Calculations on Cd₂CaK₂Te₄ (C2/m, No. 12) with MACE-MPA-0+D3(BJ) (machine-learned potential) (remark: without LO-TO splitting) yield a highest Γ-point phonon frequency of 183 cm-1.

Calculations on ordered HfS₀.₂Se₁.₈ (P3m1, No. 156) with rVV10 (remark: without LO-TO splitting) yield a highest Γ-point phonon frequency of 288 cm-1.